DFT results

We ran RPBE at r2SCAN's lattice on a vacancy of Se next to interstitial H in zinc-blende ZnSe in F-43m (charge +1, C2v symmetry, local vibrational mode: the 3rd highest of 3, a bend or wag of H across its bonds to Zn and Zn) and found that its vibrational wavenumber in the harmonic approximation using a cell with 64 sites and a single k point is 564 1/cm.
When the etch step (*Ge)(*GeH)GeF2 + HCl(g) → (*Ge)GeClF2 + *GeH2 (HCl breaking the Ge-Ge chain bond; once the site has reacted with 1 HF) on H/Ge(110) at a coverage of one H on every top-layer Ge atom (simulation box with 1.36 nm² in-plane area) is calculated with HSE06-D3(BJ)//r2SCAN+rVV10 (remark: not checked against measurements), the reactant adsorption energy (negative if bound) is -0.30 eV, the reaction energy from separated reactants to product is 0.40 eV and the reaction energy at the most favourable site found (product relative to separated reactants) is 0.11 eV.